First-principles data

Formula & Space group & Case & Theory & γ$_{surf}$ [J m⁻²] \\
\hline
RbCaF3 & P4/mbm & (100) surface, 12.5 Å film & LDA & 0.71 \\
Cs2UO4 & I4/mmm & (100) surface, 8.7 Å film & PBEsol & 0.48 \\